When interstitial O near the Si(001)/Al2O3 interface (interface 2, Al2O3 against the lower (001) face of Si, 1.9 Å into the Si, bonded to 2 Si when charged 0, to 2 Si when charged -2) is calculated with TASK (remark: one site in one model; shallow levels aren't counted; includes a wider rearrangement of the stack; its rebonding leaves an atom further out short of a bond; its depth differs with its charge), the equilibrium charge state at E_F = E_VBM of Si is 0.00 e and the stable defect charge at the n-type limit of the Si gap (E_F = E_CBM) is -2 e.

We ran HISS on an O vacancy near the interface of Hf0.5Zr0.5O2/SiO2 on the Si(001) substrate (2.7 Å into the amorphous SiO2 from interface 2, the first interface of SiO2 with Hf0.5Zr0.5O2, at a site bonded to 2 Si) (remark: one site in one model; shallow levels aren't counted) and found that its equilibrium charge state at E_F = E_VBM of Si is 2 e and its stable defect charge at the n-type limit of the Si gap (E_F = E_CBM) is 0.00 e.

We ran TASK on S on Si's site near the interface of Si3N4 on Si(001) (3.3 Å into the Si from interface 1) (remark: one site in one model; shallow levels aren't counted) and found that its equilibrium charge state at E_F = E_VBM of Si is 2 e and its stable defect charge at the n-type limit of the Si gap (E_F = E_CBM) is 0.00 e.

When interstitial H near the Si(001)/HfO2 interface (0.6 Å into amorphous HfO2 from interface 2 (lower Si(001)/HfO2 interface), bonded to 1 O at charge +1 and to 1 Si at charge -1) is calculated with HSE06 (remark: one site in one model; shallow levels aren't counted), the equilibrium charge state at E_F = E_VBM of Si is 1 e and the stable defect charge at the n-type limit of the Si gap (E_F = E_CBM) is -1 e.

We ran HISS on an O dangling bond attached through one Si back-bond near the SiO2/Si(111) interface (z = 4.2 Å into amorphous SiO2, with z = 0 at interface 1) (remark: one site in one model; shallow levels aren't counted; the defect moves or rebonds away from this site; its rebonding leaves an atom further out short of a bond) and found that its equilibrium charge state at E_F = E_VBM of Si is 1 e and its stable defect charge at the n-type limit of the Si gap (E_F = E_CBM) is 0.00 e.

When interstitial Cl near the interface of HfO2/SiO2 on Si(001) (model 2) (1.7 Å into the amorphous SiO2 from interface 4, the lower (001) face of Si against SiO2, bonded to 1 Si at charge +1, bonded to 1 Hf + 1 Si at charge -1) is calculated with HISS (remark: one site in one model; shallow levels aren't counted; its rebonding leaves an atom further out short of a bond; its depth differs with its charge), the equilibrium charge state at E_F = E_VBM of Si is 1 e and the stable defect charge at the n-type limit of the Si gap (E_F = E_CBM) is -1 e.

When missing O atom near the interface of a Si2N2O film on Si(001) (within a-Si2N2O, 1.8 Å beyond interface 2, first shell of 2 Si) is calculated with HSE06 (remark: one site in one model; shallow levels aren't counted; the defect moves or rebonds away from this site; its rebonding leaves an atom further out short of a bond), the equilibrium charge state at E_F = E_VBM of Si is 1 e.